DFT results

Compound  Symmetry  Theory  Remark  net magnetization [μ_B/atom]
Pt4Ag3Au5  P-3m1  DFT (r2SCAN)  -  0.00
PbHf2O6  P42/mnm  r2SCAN+rVV10  -  0.00
hexagonal MgTi2B6  P6/mmm, #191  DFT (r2SCAN)  -  0.00
K7Li5Ba5Zn6GeF36  Cm  DFT (r2SCAN)  -  0.00
Hf3Zr7TlC9Sb  P3m1  DFT (r2SCAN)  -  0.00
W18MoNS34  P3m1  r2SCAN+rVV10  the magnetic order is undecided  0.06
cubic Ba2HfTaO6  Fm-3m, #225  DFT (r2SCAN)  -  0.00
orthorhombic MgZnAlO2(BO3)  Pbam, #55  DFT (PBEsol)  -  0.00
CsBaMnCrN4  Pbcm  DFT (r2SCAN)  -  0.00
monoclinic Zr4C2O  C2/m, #12  DFT (r2SCAN)  -  0.00
SrPbSi5N8  Pmn21  hybrid DFT (HSE06)  -  0.00
rhombohedral WAsS  R-3m, #166  vdW-DF-cx  -  0.00
TiNi3Zn4  R-3m  DFT (PBEsol)  -  0.00
tetragonal LiMn3Sb2  P4/nmm, #129  DFT (r2SCAN)  -  0.74
rhombohedral CuSc6Hf2N9  R-3m, #166  DFT (r2SCAN)  -  0.00
monoclinic CsK2B6O10Br  Cm, #8  PBE0  -  0.00
orthorhombic NiBi  Pmma, #51  r2SCAN+rVV10  -  0.00
tetragonal LiAl5Te4  I-4, #82  r2SCAN+rVV10  -  0.00
orthorhombic Ba5Ga2  Ibam, #72  DFT (PBEsol)  -  0.00
trigonal Ta6V13WS38  P-3, #147  DFT (r2SCAN)  the magnetic order is undecided  0.00
orthorhombic KVO3·H2O  Pnma, #62  DFT (r2SCAN)  -  0.00
cubic MgMo2O4  Fd-3m, #227  r2SCAN+U  -  0.00
Lu2CuAl  P4/mmm  DFT (PBEsol)  -  0.00
orthorhombic GaS2  Pmm2, #25  optB86b-vdW  -  0.00
O3-NaCoO2  R-3m  r2SCAN+U  -  0.00
antifluorite Rb2Se  -  DFT (r2SCAN)  -  0.00
monoclinic Li2(NH3)Te  P21/c, #14  vdW-DF3-opt2  -  0.00
trigonal Mg10Hg2B18O39  P3m1, #156  DFT (r2SCAN)  -  0.00
rhombohedral NaTh2Ga2Ge2N2  R-3m, #166  r2SCAN+rVV10  -  0.00
triclinic CsTaWO5F2  P1, #1  r2SCAN+rVV10  -  0.00
monoclinic Al2Ge5O13  C2/c, #15  r2SCAN+rVV10  -  0.00
monoclinic TlY2BiO7  P21/c, #14  DFT (r2SCAN)  -  0.00